Computed values

shorted FeCAP made of (001)-oriented Pca21 ZrO₂ and (111)-oriented, titanium-terminated TiN electrodes, 8 cation planes thick, rock-salt TiN strained to fit the film, abrupt single-domain model, polarization counted from cubic fluorite, with 1/2 N added for each outermost cation at its top interface, polarized away from the top interface / r2SCAN+rVV10 (remark: not checked against measurements) / mid-film strain along the film normal, referenced to bulk with identical in-plane lattice constants 0.2 % / mean cation–anion relative polar displacement along the plane normal in the bulk 0.29 Å
short-circuited WN(0001)/ZnO(0001)/WN(0001) capacitor with a wurtzite film and W-terminated electrodes, 8 cation planes thick, NiAs-type WN strained to fit the film, single domain / r2SCAN+rVV10 (remark: not checked against measurements; an interface reacted) / mid-film strain along the film normal, referenced to bulk with identical in-plane lattice constants -0.4 %
a shorted capacitor of tetragonal (P4mm) PbZr0.5Ti0.5O3 (001) between V(001) electrodes, 16 cation planes thick, ending in (Zr,Ti)O2 below and PbO above, ordered alloy, bcc V strained to fit the film, single domain, polarized toward the top interface / r2SCAN+rVV10 (remark: not checked against measurements; the electrode is strained by up to 5.3%) / mid-film strain along the film normal, referenced to bulk with identical in-plane lattice constants 0.6 %
MFM capacitor at 0 V (ferroelectric: tetragonal P4mm KNbO₃ (001), both electrodes: V (001)), 16 cation planes thick, ending in NbO2 below and KO above, bcc V strained to fit the film, abrupt single-domain model, polarized away from the top interface / r2SCAN+rVV10 (remark: not checked against measurements; the electrode is strained by up to 5.8%) / mid-film strain along the film normal, referenced to bulk with identical in-plane lattice constants 0.2 %
w-GaN(0001) capacitor with SrO-terminated SrNbO₃(001) electrodes under short-circuit boundary conditions, 8 cation planes thick, cubic perovskite SrNbO3 strained to fit the film, abrupt single-domain model / r2SCAN+rVV10 (remark: not checked against measurements; an electrode reconstructed) / mid-film strain along the film normal, referenced to bulk with identical in-plane lattice constants -0.4 %